Compound, System, Functional, Remark, Result
OH-terminated amorphous HfO2 (6.7 OH nm⁻²), "reaction O-H* + HfCl4 → O-HfCl3* + HCl at a full inhibitor layer of phenylphosphonic acid (bound by PhPO3H2 + OH* → PC6H5O3* + H* + H2O; 3.3 per nm²), in-plane cell area 1.19 nm²", HSE06-D3(BJ)//r2SCAN+rVV10, not checked against measurements; an unconfirmed saddle; one patch of a glass that a learned potential made, "transition-state level, with the zero of energy at the separated reactants -0.15 eV; barrier height measured from the adsorbed state 1.07 eV; transition-state energy difference between the inhibited and uninhibited surfaces (inhibited − uninhibited, each at its best site) 1.62 eV"
bare Ru(0001), "reaction Co(CO)3(NO) → Co(CO)2(NO)* + CO* at a full inhibitor layer of (dimethylamino)trimethylsilane (bound by SiMe3(NMe2) → SiC5H14N* + ½ H2; 1.9 per nm²), 1.57 nm² cell", optB88-vdW//r2SCAN+rVV10, "not checked against measurements; the inhibitors move aside, over an unknown barrier; the top may be a constrained point on the way into the layer", "transition-state level, with the zero of energy at the separated reactants -0.02 eV; transition-state energy difference between the inhibited and uninhibited surfaces (inhibited − uninhibited, each at its best site) 3.26 eV"
clean copper (111) surface, "reaction Ru(PhEt)(Et-chd) → Ru(PhEt)* + Et-chd* (Ru(PhEt)(Et-chd) = (1-ethyl-1,4-cyclohexadiene)(ethylbenzene)ruthenium) at a full inhibitor layer of butanethiol (bound by BuSH → C4H9S* + ½ H2; 6.1 per nm²), in-plane cell area 1.48 nm²", optB88-vdW//r2SCAN+rVV10, "not checked against measurements; a structure isn't fully relaxed; a surface atom is drawn up, over an unknown barrier; from a constrained structure, not a true saddle; its electronic state is in doubt", "transition-state level, with the zero of energy at the separated reactants 3.60 eV; barrier height measured from the adsorbed state 4.45 eV; transition-state energy difference between the inhibited and uninhibited surfaces (inhibited − uninhibited, each at its best site) 3.78 eV"
bare W(110), "reaction Al(iBu)3 → C12H26Al* + H* (by C-H scission; Al(iBu)3 = triisobutylaluminium) at a full inhibitor layer of aniline (bound by aniline → C6H6N* + ½ H2; 2.7 per nm²), 1.48 nm² cell", optB88-vdW//r2SCAN+rVV10, not checked against measurements, "transition-state level, with the zero of energy at the separated reactants 0.31 eV; barrier height measured from the adsorbed state 1.85 eV; transition-state energy difference between the inhibited and uninhibited surfaces (inhibited − uninhibited, each at its best site) 2.40 eV; energy of the adsorbed products relative to the separated reactants -0.49 eV"